Simulation summary

Task: estimate the MACE-MPA-0 (machine-learned potential) result for Br substituting for O in α-quartz GeO2 (P3121) (1 in 18).
Answer: substitutional energy 3.05 eV

Task: estimate the DFT (r2SCAN) result for Ga substituting for In (site 2 of 4) in In7As4Sb3 (P1) (1 in 14).
Answer: substitutional energy 0.08 eV

Task: estimate the DFT (r2SCAN) result for As substituting for Si (3-fold site) in WRuSi (P31m) (1 in 9).
Answer: substitutional energy 1.08 eV

Q: What does revPBE+D3(BJ) give for a gallium substitutional on silicon (site 2 of 2) in ordered Ge0.25Si0.75O2 (Cmmm, #65) (substituted fraction x = 1/6) (remark: doubtful: it includes the strain energy of another functional's geometry)?
A: The substitutional energy is 4.40 eV.

Q: What does DFT (PBEsol) give for a manganese substitutional on iron in FePt2Co (P4/mmm, #123) (substituted fraction x = 1/8)?
A: The substitutional energy is -0.13 eV.

Task: estimate the PET-OMat-S (machine-learned potential) result for a magnesium substitutional on silver in AgAl6 (C2/m, #12) (substituted fraction x = 1/4).
Answer: substitutional energy -0.02 eV

Task: estimate the rSCAN result for a phosphorus substitutional on silicon (next to 1 C) in Si7C (P-43m, #215) (substituted fraction x = 1/28) (remark: doubtful: it includes the strain energy of another functional's geometry).
Answer: substitutional energy 0.27 eV

Q: What does DFT (PBEsol) give for a fluorine substitutional on oxygen (6-fold site) in La2O3 (P-3m1, #164) (-1% biaxial strain in the (0001) plane, 1/18 doping)?
A: The substitutional energy is 0.81 eV.

Q: What does SevenNet-l3i5 (machine-learned potential) give for Ti substituting for Sc in YScInN3 (I4mm) (1 in 5)?
A: The substitutional energy is 0.85 eV.

Q: What does PBE+D3(BJ) give for Sb substituting for Se (site 1 of 3) in Ge2SSe3 (P3m1) (1 in 12)?
A: The substitutional energy is 0.17 eV.

Q: What does PBE+D3(BJ) give for a bismuth substitutional on selenium (next to 3 Mo) in TaMoSe4 (P-6m2, #187) (substituted fraction x = 1/16)?
A: The substitutional energy is 1.90 eV.

Q: What does PET-MAD-S 1.6 (machine-learned potential) give for a niobium substitutional on zirconium in ZrWCO (R3m, #160) (substituted fraction x = 1/7)?
A: The substitutional energy is 0.93 eV.